amorphous SiO2 with 4.1 OH per nm², C atom (in C6H16NSi; bonded to H, N and 2 C; one of 2 alike) of reacted SiH3(NiPr2) (split into C6H16NSi (on O) and H (on Si)), coverage 0.69 per nm²; r2SCAN on r2SCAN+rVV10 geometries (remark: one small patch, and a learned potential made the glass; the surface is metastable, as it has a lower form; other products may be lower); Bader charge on C in the ground state 0.39 e; C Bader charge (core-hole state, incl. hole charge) -0.72 e; Bader electrons gained by the adsorbate upon core-hole creation (overestimates the charge transfer) 0.08